Simulation summary

We ran rev-vdW-DF2 on solid Mo2Cl10 (molecular crystal, space group Pnma, 4 formula units per primitive cell) (remark: the crystal's electronic state is unsure) and found that its ⟨Mo–Cl⟩ is 2.353 Å, its closest approach of chlorine atoms in different molecules is 3.51 Å and its intermolecular d_min(Mo···Cl) is 4.26 Å.